Calculated properties

| crystal | symmetry | system | functional | calculated VBM–CBM gap [eV] |
|---|---|---|---|---|
| ordered PbHf₀.₅Ti₀.₅O₃ | #99 | +1% uniaxial strain along [001] | PBE0 | 4.24 |